Computed values

1. MoAlSi (P4/nmm): r²SCAN magnetization M 0.16 μB/atom
2. YAlSi (Cmcm): GGA-PBEsol magnetization M 0.00 μB/atom